DFT results

[PBEsol] GeSi3O8 in P2/m, no. 10, (001) biaxial strain, ε = +2%: hole mass (harmonic mean over directions) = 1.313 m_e
[MACE-MPA-0 (machine-learned potential)] neodymium monotelluride in Fm-3m, no. 225: shear modulus (Hill average) = 19.23 GPa, Young's modulus (Hill average) = 51.88 GPa, elastic constant C11 = 146.0 GPa, elastic constant C12 = 13.09 GPa, elastic constant C44 = 5.45 GPa, Poisson's ratio (Hill average) = 0.349